First-principles data

1. Cs₃Na₃P₂ in R3̄m: GGA-PBEsol bulk modulus K 13 GPa
2. NiAlSb in F4̄3m: DFT-LDA density of states N(E) averaged over approximately EF ± 0.2 eV 0.274 states/eV per atom, ⟨vF⟩ 6.966 10⁵ m/s, VRH shear modulus G 45.60 GPa, Young's modulus (Voigt–Reuss–Hill average) 121.5 GPa, elastic stiffness constant C11 180.3 GPa, elastic stiffness constant C12 91.22 GPa